Calculated properties

At the level of a mean-field microkinetic model on RPBE//rev-vdW-DF2 (worse than guessing on published processes), thermal ALD of Mo on Mo(110) from Mo(PhMe)2, then N2H4 (doses: 10 Pa for 2 s then 100 Pa for 10 s, with 5 s purges) (remark: this model missed its lab check; the model has no sink for the precursor's carbon, so any that stays limits growth; saturation is unsure, as dense layers rebuild the surface; no growth of Mo, with solid Mo2C favoured; that may be false, as this functional puts deposition too far uphill) shows a net Mo growth per cycle (200 °C) of 0.00 atoms/nm².

According to a mean-field microkinetic model on RPBE//rev-vdW-DF2 (worse than guessing on published processes), thermal ALD of MoSi2 on Mo/Si-terminated tetragonal MoSi2(110) from MoO2Cl2, then Si2Cl6, then H2 (doses: 10 Pa for 2 s then 100 Pa for 10 s then 100 Pa for 10 s, with 5 s purges) (remark: this model missed its lab check; some by-products' volatility is assumed; self-limited growth, off the film's composition, with solid SiO2 favoured) has a net Mo growth per cycle (400 °C) of 0.17 atoms/nm² and a net Si growth per cycle (400 °C) of 0.11 atoms/nm².